Simulation summary

compound & symmetry & theory & remark & formation energy from the elements [eV per atom] & expt. \\
\hline
Mo3Fe2 & P4/mmm & BEEF-vdW & doubtful: it includes the strain energy of another functional's geometry & 0.18 & - \\
Pb4HgS5 & I4, no. 79 & LAK & - & -0.61 & - \\
Ir2Te & P63/mmc & r²SCAN & - & 0.33 & - \\
Rb4AuI2Cl & P-1, no. 2 & SCAN+rVV10 & doubtful: it includes the strain energy of another functional's geometry & -1.54 & - \\
BaSb2Nb2O9 & I4/mmm, no. 139 & MACE-MPA-0+D3(BJ) (machine-learned potential) & - & -2.33 & - \\
Lu2SiSe & R-3m & optB86b-vdW & doubtful: it includes the strain energy of another functional's geometry & -1.24 & - \\
BaYSe2H & P4/mmm, no. 123 & HSE & - & -1.77 & - \\
Y4P3Bi & Cmmm, no. 65 & MS-PBEl & doubtful: it includes the strain energy of another functional's geometry & -1.48 & - \\
YC & Cmcm, no. 63 & r2SCAN+SOC & - & -0.10 & - \\
AuGaTe2 & I-42d, no. 122 & rSCAN & doubtful: it includes the strain energy of another functional's geometry & -0.29 & - \\
Ti6Sn2As & P-62m, no. 189 & GGA-PBEsol & - & -0.59 & - \\
Co5Ga4Al & P4/mmm, no. 123 & r2SCAN+rVV10 & - & -0.27 & - \\
ScRh2Ga & Cmcm, no. 63 & MACE-MPA-0 (machine-learned potential) & - & -0.82 & - \\
YPtSiGe & C2/m & MACE-MPA-0 (machine-learned potential) & - & -0.89 & - \\
MgSc5Ni3Au3 & Imm2 & GGA-PBEsol & - & -0.60 & - \\
Cu2N2C2SO & Pm, no. 6 & SevenNet-l3i5+D3(BJ) (machine-learned potential) & doubtful: it relaxed to a cell whose proportions differ from the given one's by over 8% & -0.01 & - \\
VMn2Ge & P4/mmm, no. 123 & TM & - & -0.34 & - \\
La2PtNi3 & R-3m, no. 166 & MACE-MPA-0 (machine-learned potential) & - & -0.56 & - \\
InGa6Sb7 & R3m, no. 160 & r²SCAN & - & -0.22 & - \\
monoclinic ZnMoO4 & - & WC & doubtful: it includes the strain energy of another functional's geometry & -1.84 & ZnMoO4 (P-1): formation enthalpy = -1139.7 kJ/mol, or -1.9687 eV/atom \\
CsKNa2Hg4P4 & I4mm & PET-OMAD-S (machine-learned potential) & - & -0.14 & - \\
La3Zn2In4 & C2/m, no. 12 & GGA-PBEsol & - & -0.50 & - \\
KHgO & C2/m, no. 12 & GGA-PBEsol & - & -0.77 & - \\
BaAg2SnSi & I4mm, no. 107 & HSE & doubtful: it includes the strain energy of another functional's geometry & -0.31 & - \\
Zr4RuAu & P4/mmm & GGA-PBEsol & - & -0.43 & - \\
SrMg2Zn6 & Immm & MACE-MPA-0 (machine-learned potential) & - & -0.11 & - \\
W3VS6Se2 & P3m1 & GGA-PBEsol & doubtful: it includes the strain energy of another functional's geometry & -0.89 & - \\
PtAgCu2 & Pmm2, no. 25 & GGA-PBEsol & - & 0.01 & - \\
ZrNb2C2 & Immm, no. 71 & PET-MAD-S 1.6 (machine-learned potential) & - & -0.77 & - \\
Cd5ZnS2Te4 & Cm, no. 8 & BEEF-vdW & doubtful: it includes the strain energy of another functional's geometry & -0.50 & - \\
Nb4Mo2Si3Ge & Cm, no. 8 & r²SCAN & - & -0.53 & - \\
Sc3Sb2Te & P-3m1, no. 164 & AM05 & doubtful: it includes the strain energy of another functional's geometry & -1.04 & - \\